half-Heusler CoSbTi, at 4 GPa by rev-vdW-DF2 → atomic volume 16.7 A^3/atom